Fe4GaAl3 [Pmmm], Zn substituting for Fe (next to 6 Al and 2 Ga), 12.5% Zn
functional: PBEsol+DMFT
largest paramagnetic-state d-shell local moment at long times: 0.567 μ_B
largest instantaneous d-shell magnetic moment: 1.760 μ_B